Computed values

Compound	System	Functional	Remark	Result
a-Si$_{0.7}$La$_{0.3}$O$_{1.85}$ in contact with 4H-SiC	-	r2SCAN meta-GGA	a learned potential made the glass	insulator density 3.564 g cm⁻³; gate dielectric optical permittivity ε$_{opt}$ 2.716
F-43m SiC(100) on P42/ncm AuI(001)	-	r2SCAN+rVV10 with HSE06 band edges	-	valence-band edge of SiC above that of AuI -1.42 eV; conduction-band edge of SiC above that of AuI -1.30 eV
C substituting for As at the Ag(110)/GaAs(110) interface	impurity sheet density 2.2×10¹⁴ cm⁻²	HSE06 hybrid DFT	a lone dopant may differ; an idealized interface; the same calculation in r2SCAN failed its lab check on Si and Ge	electron Schottky barrier height 1.05 eV; hole Schottky barrier height 0.30 eV
a-ZrO$_{2}$ with a largely disordered Tl$_{3}$Pt overlayer, interfacial oxygen 7 nm⁻²	-	r2SCAN meta-GGA	a learned potential made the glass	vacuum WF of the gate electrode with the dielectric removed 4.604 eV
Fm-3m LiF(100) on R3m InSe(0001)	-	r2SCAN+rVV10	-	interface separation energy 0.20 J/m2; smallest cross-interface atomic separation 3.10 angstrom; dipole potential step across the interface 0.19 eV
film of Yb$_{3}$Si$_{5}$ on 4H-SiC(000$\bar{1}$)	-	r2SCAN with HSE06 band edges	this method failed its lab check	electron barrier height 1.95 eV; hole barrier height 1.19 eV
orthorhombic InGaN$_{2}$(010) [wurtzite (10-10)] with a cubic ZrC(100) overlayer	-	r2SCAN+rVV10 with HSE06 band edges	this method failed a lab check: a barrier's change between two metals on one substrate	electron barrier height -0.49 eV; hole barrier height 2.09 eV
indium replacing silicon at the interface between TiSi(111) and Si(001)	impurity sheet density 1.12×10¹⁴ cm⁻²	HSE06 hybrid DFT	a nearly equal site gives another shift; an idealized interface; the same calculation in r2SCAN failed its lab check	change in n-type Schottky barrier height (doped − undoped) 0.18 eV
cubic AlAs(110)/cubic SiGe(110) heterostructure, lattice match 2	-	r2SCAN+rVV10	this method missed its lab check	valence-band edge of AlAs above that of SiGe -0.85 eV; conduction-band edge of AlAs above that of SiGe 0.14 eV
a-HfSiO$_{4}$ with a largely disordered NbSc overlayer, interfacial oxygen 4.5 nm⁻²	-	r2SCAN meta-GGA	a learned potential made the glass; this method failed its lab check	EWF 3.899 eV
rock-salt MgO(100) on a β-BaO$_{2}$H$_{2}$(001) substrate	-	r2SCAN+rVV10	-	interface separation energy 0.67 J/m2; smallest cross-interface atomic separation 2.03 angstrom; dipole potential step across the interface 1.09 eV
film of Sm on CdS(000$\bar{1}$)	-	r2SCAN meta-GGA	-	interfacial energy -3.73 J/m2
a-HfSiO$_{4}$ with a crystalline HfTiC$_{2}$ overlayer, interfacial oxygen 4.5 nm⁻²	-	r2SCAN meta-GGA	a learned potential made the glass	vacuum WF of the gate electrode with the dielectric removed 4.590 eV
tetragonal Nb$_{3}$Si(100) on a scheelite CaWO$_{4}$(001) substrate	-	r2SCAN+rVV10	-	smallest cross-interface atomic separation 1.98 angstrom; dipole potential step across the interface -0.20 eV
Nb(110) on YF3(111) (β-YF3 structure)	-	r2SCAN+rVV10	this method failed a lab check: a work of adhesion's change between two substrates	work of interfacial separation per unit area 0.93 J/m2; work of adhesion (lesser of the work of separation and twice the metal surface energy) 0.93 J/m2; equilibrium wetting angle θ$_{eq}$ 129 degrees
film of ZrN on α-Ga$_{2}$O$_{3}$(0001)	-	r2SCAN meta-GGA	-	interfacial energy -1.97 J/m2